RPBE run on PdYTm(001) slab (Pnma, no. 62) (remark: on (001), C next to Y, H to Pd and Y) finished: barrier to splitting gaseous CH4 in RPBE = 1.007 eV, transition-state energy for splitting CH4 in RPBE = 1.01 eV
RPBE run on Nd3CuGa3 (C2/m), (20-1) surface (remark: on (20−1), C next to Nd, H to Ga and Nd) finished: barrier to splitting gaseous CH4 in RPBE = 1.183 eV, transition-state energy for splitting CH4 in RPBE = 1.18 eV, energy of CH4's fragments side by side in RPBE = 0.52 eV
RPBE run on Sc8Ni2Ru (C2/m), (201) surface (remark: on (201), next to Sc) finished: barrier to splitting gaseous CH4 in RPBE = 0.882 eV, transition-state energy for splitting CH4 in RPBE = 0.88 eV
RPBE run on Sn2Ni4Sm(100) slab (I4/mcm, no. 140) (remark: on (100), C next to Sm, H to Ni and Sm) finished: barrier to splitting gaseous CH4 in RPBE = 1.118 eV, transition-state energy for splitting CH4 in RPBE = 1.12 eV
RPBE run on Ga2Ca2O5(010) slab (Ima2, no. 46) (remark: on (010), C next to Ga, H to Ga and O) finished: barrier to splitting gaseous CH4 in RPBE = 1.298 eV, transition-state energy for splitting CH4 in RPBE = 1.30 eV
RPBE run on La3SiCl3 (I4132), (110) surface (remark: on (110), C next to La, H to La and Si) finished: barrier to splitting gaseous CH4 in RPBE = 1.11 eV, transition-state energy for splitting CH4 in RPBE = 1.11 eV, energy of CH4's fragments side by side in RPBE = 0.46 eV